CaPtAl, (100) thin film, thickness of about 7 Å, with substitution of the outermost Al by Si by GGA-PBEsol -> theoretical bandgap energy 0.0 eV
AlN (P-6m2) by GW (G0W0 from r2SCAN) -> theoretical bandgap energy 3.5 eV; vs experimental value: AlN (phase not stated): band gap 6.28 eV (5 K, direct, optical absorption)
Mg<sub>3</sub>Y<sub>3</sub>Ir<sub>2</sub>Au (#189) by GGA-PBEsol -> theoretical bandgap energy 0.0 eV
CeSiO4 (I41/amd), (110) surface, 9.9 Å film by r²SCAN -> theoretical bandgap energy 1.8 eV